Simulation summary

crystal  case  functional  remark  result
TiN(100) (clean surface)  reaction Mo(CO)6 → Mo(CO)5* + CO* at a full inhibitor layer of acetylacetone (enol) (bound by Hacac → C5H7O2* + ½ H2; 3.4 per nm²), less one molecule per cell,, 1.78 nm² supercell, gas pressure 10 Pa  transition-state theory on rev-vdW-DF2//r2SCAN+rVV10  not checked against measurements; the top may be a constrained point on the way into the layer; with estimated vibrations  activation energy of the reaction from the adsorbed state, from the local Arrhenius slope at 250 °C 0.62 eV; lg(k/s⁻¹) for the reaction starting from the adsorbed state, 250 °C 4.6; log10 of the rate constant of the reverse reaction in s⁻¹ at 250 °C 11.7; log10 of the site-normalised forward rate (s⁻¹) at 250 °C, reverse step neglected -6.3
amorphous SiO2 with 4.1 OH per nm²  HfCl4 adsorbed on a full inhibitor layer of (tert-butyl)(dimethylamino)dimethylsilane (bound by SiMe2(tBu)(NMe2) + H* → SiC6H15* + C2H7N; 2.1 per nm²), less one molecule per cell,, 1.45 nm² cell, gas at 10 Pa  transition-state theory on rev-vdW-DF2//r2SCAN+rVV10  not checked against measurements; one patch of a glass that a learned potential made; the slab has a lower form; with estimated vibrations  log₁₀ of the equilibrium fractional surface coverage of the undissociated molecule at 250 °C, reactions excluded -5.8
clean (110) facet of W  reaction [C4H9S]* + W(CO)6 → [C4H9S]W(CO)5* + CO at a full inhibitor layer of butanethiol (bound by BuSH → C4H9S* + ½ H2; 6.1 per nm²), less one molecule per cell,, 1.48 nm² supercell  optB88-vdW//r2SCAN+rVV10  not checked against measurements; the reference layer relaxed to a lower form; the top may be a constrained point on the way into the layer  ETS − E(separated reactants) 1.35 eV
amorphous HfO2 with 6.7 OH per nm²  reaction O-H* + HfCpCl3 → O-Hf(C5H5)Cl2* + HCl (HfCpCl3 = trichloro(cyclopentadienyl)hafnium) at a full inhibitor layer of aniline (bound by aniline + OH* → C6H6N* + H2O; 4.2 per nm²), 1.19 nm² cell, gas at 10 Pa  transition-state theory on rev-vdW-DF2//r2SCAN+rVV10  not checked against measurements; a higher saddle may lie on the way; from a constrained structure, not a true saddle; one patch of a glass that a learned potential made; the products lie above the transition state; with estimated vibrations  lg(k/s⁻¹) for the reaction starting from the adsorbed state, 250 °C -14.1
clean (0001) facet of Ru  tricarbonyl(trimethylenemethane)ruthenium adsorbed on a full inhibitor layer of acetone (bound by acetone → C3H5O* + ½ H2; 4.4 per nm²), 1.57 nm² supercell  optB88-vdW//r2SCAN+rVV10  not checked against measurements; it binds more strongly between the inhibitors  molecular adsorption energy (negative if bound) -0.85 eV
bare Cu(111)  reaction C8H20NSi* + H2O → SiMe2(nBu)(NMe2) + OH* at a full inhibitor layer of butyl(dimethylamino)dimethylsilane (bound by SiMe2(nBu)(NMe2) → SiC8H20N* + ½ H2; 1.3 per nm²), 1.48 nm² cell  r2SCAN+rVV10  -  dTS(H–C) of the bond formed in the reaction 1.47 angstrom; dTS(O–H) of the bond cleaved in the reaction 1.16 angstrom; smallest of the 3 scissile carbon–copper bond distances at the transition state 2.30 angstrom; longest of the 3 scissile C–Cu bond lengths in the TS geometry 3.06 angstrom; dTS(N–Cu) of the bond cleaved in the reaction 2.39 angstrom; lower bound on ν_imag of the transition state 1013 1/cm
amorphous Al2O3 surface with an OH density of 7.2 nm⁻²  reaction O-[C4H11Si]* + MoO2Cl2 → O-MoOCl2(O[C4H11Si])* at a full inhibitor layer of butylsilane (bound by SiH3(nBu) + H* → SiC4H11* + H2; 2.7 per nm²), 1.11 nm² supercell  r2SCAN+rVV10  not checked against measurements; from a constrained structure, not a true saddle; one patch of a glass that a learned potential made; the slab has a lower form  ETS − E(separated reactants) 0.04 eV; activation barrier relative to the adsorbed state 0.79 eV
non-crystalline Si3N4 with 4.3 surface NH2 and 4.3 surface NH per square nanometer  reaction [C8H17O3P]H* + Ru(EtCp)2 → [C8H17O3P]Ru(EtCp)* + EtCpH (Ru(EtCp)2 = bis(ethylcyclopentadienyl)ruthenium) at a full inhibitor layer of octylphosphonic acid (bound by OctPO3H2 + NH2* → PC8H18O3* + NH3; 4.3 per nm²), 1.16 nm² supercell, gas pressure 10 Pa  transition-state theory on optB88-vdW//r2SCAN+rVV10  not checked against measurements; from a constrained structure, not a true saddle; its edge-sharing tetrahedra may be unusually reactive; one patch of a glass that a learned potential made; the slab has a lower form; with estimated vibrations  activation energy of the reaction from the adsorbed state, from the local Arrhenius slope at 250 °C 7.67 eV; lg(k/s⁻¹) for the reaction starting from the adsorbed state, 250 °C -61.0; decadic logarithm of the reaction probability per incident molecule at 250 °C -72.4